{"compound": "α-cristobalite SiO2(101) with 4.9 single silanols per nm²", "system": "Ta atom (in Cl3HTa; bonded to H and 3 Cl, and to 2 O of the surface) of the adsorbed product of the step O-TaCl4* + SiH4 → O-TaHCl3* + SiH3Cl (earlier: TaCl5 binds at O-H and loses Cl as HCl), coverage 0.61 per nm²", "method": "r2SCAN ΔSCF on r2SCAN+rVV10 geometries", "remark": "its lab check passed, but had no case like this; its calibration, in a metal, may not carry over; the product may have lower forms; less sure for a transition metal in a compound", "core-level Ta 4f7/2 binding energy (from the vacuum level of the adsorbate-free surface, calibrated to one measured line) [eV]": 32.65}
{"compound": "clean, distorted cubic TaN(100) surface", "system": "surface Ta atom (bonded to 5 N, and to S of the adsorbate; 0.6 Å below the adsorbate-free surface's top heavy atom; one of 2 alike) beside reacted H2S (split into SH (on Ta) and H (on Ta)), surface coverage 0.65 nm⁻²", "method": "PBEsol ΔSCF on r2SCAN+rVV10 geometries", "remark": "its lab check passed, but had no case like this; the thin slab distorts; the surface is metastable, as it has a lower form; the slab is probably too thin, so it may be 0.4 eV off; its calibration, in a metal, may not carry over; other products may be lower", "core-level Ta 4f7/2 binding energy (from the Fermi level, calibrated to one measured line) [eV]": 23.59}